DFT results

A neutral germanium-site vacancy (V_Ge) (site 1 of 4) in GeSi2 (space group Cm) (supercell of 36 atoms, under germanium-rich conditions) was studied in vdW-DF-C09 (remark: doubtful: it includes the strain energy of another functional's geometry), where its defect formation enthalpy ΔHf equals 3.00 eV. Within HSE06@PBE, a sheet of MgZnCl4 (space group C2/m) (4 layers) is found to have a CBM depth below vacuum of 3.02 eV. A sheet of WMoTe4 (space group Cm) (layer count 1) was studied in r2SCAN+D3(BJ), where its CBM depth below vacuum equals 3.77 eV. Within PBEsol, a (100) film of MnFeB2 (~7 Å thick, indexed on the ordered crystal's axes, outermost Fe replaced by Os) is found to have a net magnetization of 0.76 μ_B/atom. The (100) surface of Sc3CoC4 (space group Immm) (5.1 Å film) was studied in r2SCAN, where its electronic density of states near the Fermi level (within about 0.2 eV) equals 0.807 states/eV per atom. Within PBE, a neutral gallium-site vacancy (V_Ga) (site 1 of 2) in GaAlN2 (space group P3m1) (32 atoms/cell) is found to have a total magnetization of the cell of 2.99 Bohr magnetons and a maximum site-projected spin moment of 0.249 Bohr magnetons. Within LDA, TiNiGeSi (space group Pmn21) is found to have an electronic density of states near the Fermi level (within about 0.2 eV) of 0.327 states/eV per atom. Within LDA, a neutral tellurium-site vacancy (V_Te) (site 3 of 5) in AlSb2BiTe5 (space group P3m1) (relative to the pure elements, supercell of 36 atoms) (remark: doubtful: it includes the strain energy of another functional's geometry) is found to have a defect formation enthalpy ΔHf of 1.78 eV. Ba2SrCa3Hg4 (space group Pm) was studied in PBEsol, where its theoretical density equals 6.230 g/cc, its average distance from each atom to its closest neighbor equals 3.260 Å, its unit-cell parameter a equals 8.642 Å, its lattice parameter b equals 4.351 Å, its lattice constant c equals 9.109 Å and its β (conventional cell) equals 90.94 deg. Within HSE06@PBE, a sheet of Janus SnSSe (space group P3m1) (number of layers: 4) (remark: doubtful) is found to have a CBM depth below vacuum of 4.85 eV. Within LDA, Ga4PN2As (space group Amm2) (remark: doubtful: it includes the strain energy of another functional's geometry) is found to have a formation energy referenced to the Amm2 phases of Ga4P3As and Ga4N3As of 72.59 meV/atom. Within RPBE, a neutral aluminum antisite on the phosphorus site (Al_P) (next to 1 Al and 3 In) in InAl2P3 (space group P3m1) (24 atoms/cell) (remark: doubtful) is found to have a total magnetization of the cell of 0.112 Bohr magnetons and a maximum site-projected spin moment of 0.039 Bohr magnetons.